formula	space group	system	functional	result	experiment
Be3 Ru1	I4/mmm	(211) slab	r²SCAN	work function 4.7 eV	-
Ga3 N5 Sr3	P-1	(10-1) slab	r²SCAN	ionization potential 2.9 eV	-
Al3 Mn1	I4/mmm	(213) slab	r²SCAN	surface energy 1.2 J/m²	-
Mo4 Nb3 Ti2	P-3m1	(01-13) slab	r²SCAN	work function 3.7 eV	-
Al1 Ga7 Sb8	F-43m	-	r²SCAN	shear modulus 34 GPa; Young's modulus 85 GPa	-
Ga1 In1 S2 Se1	Cmc21	-	HSE	volume 26 Å³ per atom	-
Sr3Al2O6	R32	-	r²SCAN0	theoretical least direct gap 6.57 eV; density 4.09 g/cm³; energy above competing phases 25 meV/atom	Sr3Al2O6 (Pa-3): band gap 6.3 eV
As2 Ge1 Se4	R-3m	Fe_i	r²SCAN+rVV10, against HSE06's band edges	defect's donor level, below the conduction-band bottom 0.32 eV; defect's acceptor level, above the valence-band top 0.51 eV; defect's deepest level, from the nearer band edge 0.32 eV	-